First-principles data

Formula, Case, Functional, Remark, Result
two H trapped at one O vacancy in amorphous InGaZnO₄, -, DFT-HSE06, a learned potential made the glass; not checked against measurements, "standard deviation over sites of the lowest single-hop barrier (charge 0, from two H on metals to one H on metal and a hydroxyl) 0.34 eV; standard deviation over sites of the lowest single-hop barrier (charge 0, H moves among the metals) 0.47 eV"
OH-terminated amorphous SiO₂ (4.1 OH nm⁻²), "Mo(CO)6 adsorbed on a full inhibitor layer of butanoic acid (bound by nPrCOOH + OH* → C4H7O2* + H2O; 3.4 per nm²), 1.45 nm² cell", r2SCAN+rVV10, not checked against measurements; one patch of a glass that a learned potential made; the slab has a lower form, molecular adsorption energy (negative if bound) -0.54 eV
0.25 ML O(hcp)/Ru(0001)-(2×2), "C atom (bonded to 2 H, and to 3 Ru of the surface) of intact adsorbed CH2, coverage 0.99 per nm²", r2SCAN ΔSCF on r2SCAN+rVV10 geometries, not checked against measurements, "core-level C 1s binding-energy shift (relative to C bonded to 4 H in gaseous CH4, after adding the adsorbate-free surface's work function) -2.17 eV; initial-state part of the C 1s shift (relative to C bonded to 4 H in gaseous CH4, after adding the adsorbate-free surface's work function) 2.68 eV; final-state (screening) part of the C 1s shift (relative to C bonded to 4 H in gaseous CH4, after adding the adsorbate-free surface's work function) -4.85 eV"
B₂H₆ adsorbed on hydroxylated monoclinic HfO₂(1̄11) with 2.3 × 10¹⁴ terminal and 2.3 × 10¹⁴ bridging OH per cm², "coverage 0.76 per nm², reacted: 1 of its B on 1 O, 2 of its H on 1 Hf, rearranged, and in the adsorbate 1 B-H bond opened", rev-vdW-DF2//r2SCAN+rVV10, not checked against measurements; other products may be lower, reactive adsorption energy from the gas (negative if exothermic) -1.10 eV